| formula | case | functional | remark | lowest removal energy found among the sites, with any ligands supplied by the surface [eV] |
|---|---|---|---|---|
| initially clean Ru(10-10) after adsorption of 2.2 O atoms per nm² | removal of one surface atom as Ru(g), in-plane supercell area: 0.92 nm2 | r2SCAN+rVV10 | not checked against measurements; an upper bound; r2SCAN+rVV10's magnetism here may be an artefact | 7.89 |
| (0001)-oriented 4H-SiC bearing a single OH on every first-layer Si, following ligand exchange of OH for Cl at an areal density of 3.1 × 10¹⁴ cm⁻² | removal of one surface atom as SiCl(g), in-plane supercell area: 0.98 nm2 | RPBE//r2SCAN+rVV10 | not checked against measurements; an upper bound; on the hexagonally stacked one of this polytype's two terraces; the starting surface has a lower form | 7.55 |
| initially clean Ni(111) after adsorption of 9.6 Cl atoms per nm² | removal of one surface atom as NiCl2(g), in-plane supercell area: 0.62 nm2 | r2SCAN+rVV10 | not checked against measurements; an upper bound; its electronic state is in doubt | 1.97 |
| Si(100) slab with Br surface coverage of 10.2 atoms per square nanometre, built from the bare p(2×2) surface with buckled dimers | removal of one surface atom as SiBr4(g), in-plane supercell area: 1.18 nm2 | HSE06//r2SCAN+rVV10 | not checked against measurements; a rebuilt layer, which a real surface needn't reach; an upper bound | 0.42 |
| pristine MgO(100) after adsorption of 5.7 HCl/nm² | removal of one surface atom as H2O(g), in-plane supercell area: 1.41 nm2 | HSE06//r2SCAN+rVV10 | not checked against measurements; a rebuilt layer, which a real surface needn't reach; an upper bound | 2.05 |
| initially clean Cu(100) after adsorption of 3.9 Br atoms per nm² | removal of one surface atom as CuBr2(g), in-plane supercell area: 1.01 nm2 | RPBE//r2SCAN+rVV10 | not checked against measurements; an upper bound | 3.18 |
| reconstructed clean β-Ga2O3(010) surface after adsorption of 5.1 HCl molecules per nm² | removal of one surface atom as GaCl3(g), in-plane supercell area: 1.37 nm2 | RPBE//r2SCAN+rVV10 | not checked against measurements; a rebuilt layer, which a real surface needn't reach; an upper bound | 1.51 |
| initially bare InP(110), after adsorbing 2.7 H per nm² | removal of one surface atom as PH3(g), 1.47 nm² cell | rev-vdW-DF2//r2SCAN+rVV10 | not checked against measurements; an upper bound | 0.91 |
| rearranged form of amorphous InGaZnO4 with OH, after adsorbing 6.9 HF per nm² | removal of one surface atom as InF3(g), 1.16 nm² cell | RPBE//r2SCAN+rVV10 | not checked against measurements; a rebuilt layer, which a real surface needn't reach; an upper bound; one patch of a glass that a learned potential made | 2.99 |
| initially clean α-Al2O3(0001) surface after adsorption of 10.2 HBr molecules per nm² | removal of one surface atom as H2O(g), in-plane supercell area: 1.37 nm2 | HSE06//r2SCAN+rVV10 | not checked against measurements; a rebuilt layer, which a real surface needn't reach; an upper bound | 0.68 |
| initially bare α-quartz SiO2(0001), closed by siloxane bridges, after adsorbing 4.9 HF per nm² | removal of one surface atom as H2O(g), 1.44 nm² cell | HSE06//r2SCAN+rVV10 | not checked against measurements; a rebuilt layer, which a real surface needn't reach; an upper bound | 1.11 |
| initially clean AlN(10-10) with 3.2 nm⁻² of N replaced, each by 3 Br | removal of one surface atom as AlBr3(g), in-plane supercell area: 0.93 nm2 | HSE06//r2SCAN+rVV10 | not checked against measurements; a rebuilt layer, which a real surface needn't reach; an upper bound | 1.97 |
| hydroxylated wz-ZnO(0001) with a bridging OH density of 5.6 nm⁻², after HF adsorption to 7.4 nm⁻² | removal of one surface atom as H2O(g), in-plane supercell area: 1.08 nm2 | r2SCAN+rVV10 | not checked against measurements; a rebuilt layer, which a real surface needn't reach; an upper bound; the polar slab has an unscreened field | 0.89 |
| initially bare amorphous HfO2 slab with 2.5 O/nm² removed and 2 Br added in place of each | removal of one surface atom as HfBr4(g), in-plane supercell area: 1.20 nm2 | HSE06//r2SCAN+rVV10 | not checked against measurements; a rebuilt layer, which a real surface needn't reach; an upper bound; one patch of a glass that a learned potential made | 4.71 |
| hydroxylated (111) surface of bixbyite Y2O3 with 3.1 bridging OH groups per nm², following adsorption of 3.1 HF per nm² | removal of one surface atom as YF3(g), in-plane supercell area: 1.94 nm2 | HSE06//r2SCAN+rVV10 | not checked against measurements; a rebuilt layer, which a real surface needn't reach; an upper bound | 6.10 |
| surface formed by adsorbing HCl on bare rutile SnO2(110) at an areal density of 4.7 nm⁻² | removal of one surface atom as SnCl4(g), in-plane supercell area: 1.29 nm2 | r2SCAN+rVV10 | not checked against measurements; an upper bound; sensitive to the slab's thickness | 6.57 |
| Ge(100) slab with N surface coverage of 1.6 atoms per square nanometre, built from the bare p(2×2) surface with buckled dimers | removal of one surface atom as Ge(g), in-plane supercell area: 1.28 nm2 | HSE06//r2SCAN+rVV10 | not checked against measurements; a rebuilt layer, which a real surface needn't reach; an upper bound | 4.47 |
| initially clean Ir(111) after adsorption of 15.7 F atoms per nm² | removal of one surface atom as IrF6(g), in-plane supercell area: 0.76 nm2 | r2SCAN+rVV10 | not checked against measurements; an upper bound | 6.04 |
| TiN(100) surface carrying 5.6 adsorbed fluorine atoms per nm², with no adsorbates beforehand | removal of one surface atom as TiF(g), in-plane supercell area: 0.71 nm2 | RPBE//r2SCAN+rVV10 | not checked against measurements; an upper bound | 6.60 |
| initially bare RuAl(110), after adsorbing 4.0 H per nm² | removal of one surface atom as AlH3(g), 1.00 nm² cell | r2SCAN+rVV10 | not checked against measurements; an upper bound; r2SCAN+rVV10's magnetism here may be an artefact | 7.23 |
| (010) surface of NiSi (indexed in Pnma with b as the shortest axis), initially clean, following adsorption of 14.2 chlorine atoms per nm² | removal of one surface atom as NiCl2(g), in-plane supercell area: 1.13 nm2 | r2SCAN+rVV10 | not checked against measurements; a rebuilt layer, which a real surface needn't reach; an upper bound; the starting surface has a lower form | 3.05 |
| initially bare Si0.5Ge0.5(100), with buckled dimers (p(2×2)), after adsorbing 6.5 HCl per nm² | removal of one surface atom as SiCl3(g), in-plane supercell area: 1.23 nm2 | r2SCAN+rVV10 | not checked against measurements; a rebuilt layer, which a real surface needn't reach; an upper bound; one random arrangement of the alloy | 2.89 |
| initially bare Pt(111), after adsorbing 11.2 I per nm² | removal of one surface atom as PtI4(g), 0.80 nm² cell | RPBE//r2SCAN+rVV10 | not checked against measurements; a rebuilt layer, which a real surface needn't reach; an upper bound | 0.49 |
| bare cubic TaN(100) | removal of one surface atom as Ta(g), in-plane supercell area: 0.77 nm2 | RPBE//r2SCAN+rVV10 | not checked against measurements; an upper bound | 7.91 |